Computed values

C₁₈H₁₄N₂O₄S (space group #2) by r2SCAN+rVV10 -> mean net atomic charge of C from Bader analysis 0.28 e, mean net atomic charge of H from Bader analysis 0.17 e, mean net atomic charge of O from Bader analysis -1.24 e, mean net atomic charge of N from Bader analysis -1.33 e, mean net atomic charge of S from Bader analysis 0.21 e
RbKPbS₂ (space group #12) by r2SCAN+rVV10 -> mean net atomic charge of Rb from Bader analysis 0.82 e, mean net atomic charge of K from Bader analysis 0.80 e, mean net atomic charge of Pb from Bader analysis 0.73 e, mean net atomic charge of S from Bader analysis -1.18 e
Ti4Mn2Zn3C3 (space group C2/c) by r²SCAN -> mean net atomic charge of Ti from Bader analysis 1.53 e, mean net atomic charge of Mn from Bader analysis 0.66 e, mean net atomic charge of Zn from Bader analysis -0.64 e, mean net atomic charge of C from Bader analysis -1.84 e
VMo₂Si (space group #40) by r²SCAN -> mean net atomic charge of V from Bader analysis 0.85 e, mean net atomic charge of Mo from Bader analysis -0.01 e, mean net atomic charge of Si from Bader analysis -0.83 e
Y₂Fe₂Al (space group #71) by r²SCAN -> mean net atomic charge of Y from Bader analysis 1.45 e, mean net atomic charge of Fe from Bader analysis -1.40 e, mean net atomic charge of Al from Bader analysis -0.09 e
Y₅Os₄Si₁₄ (space group #14) by r²SCAN -> mean net atomic charge of Y from Bader analysis 1.72 e, mean net atomic charge of Os from Bader analysis -1.69 e, mean net atomic charge of Si from Bader analysis -0.13 e
La₅Pt₂Bi (space group #140) by r²SCAN -> mean net atomic charge of La from Bader analysis 1.21 e, mean net atomic charge of Pt from Bader analysis -2.13 e, mean net atomic charge of Bi from Bader analysis -1.78 e
C7H7NO4Se (space group P212121) by r2SCAN+rVV10 -> mean net atomic charge of C from Bader analysis 0.26 e, mean net atomic charge of H from Bader analysis 0.37 e, mean net atomic charge of O from Bader analysis -1.18 e, mean net atomic charge of N from Bader analysis -1.33 e, mean net atomic charge of Se from Bader analysis 1.67 e